DFT results

crystal, symmetry, theory, calculated energy band gap [eV]
ZnAu2Ge, "Fm-3m, No. 225", HSEsol, 0.00